DFT results

Within hybrid DFT (HSE06), Cd4Hg2Se5Te (space group P3m1) is found to have a computed maximum gap around the Fermi energy of 0.336 eV and a computed electronic gap between occupied and empty levels of 0.336 eV.
Within r²SCAN+D3(BJ), a neutral S_Mo center (site 2 of 3) in TiMo3S5Se3 (space group Cm) (24-atom host supercell) is found to have an average nearest-neighbor outward relaxation at the defect site of 0.133 angstrom and a max. displacement of host atoms of 0.352 angstrom.
Within hybrid DFT (HSE06), TaFe (space group Pm-3m) is found to have a computed energy gap of 0.00 eV.
Within r²SCAN+rVV10, a neutral V_Sn center in SnPtSe4 (space group P-3m1) (24-atom simulation cell, with respect to the elemental phases) (remark: doubtful: it includes the strain energy of another functional's geometry) is found to have an E_form of 3.55 eV.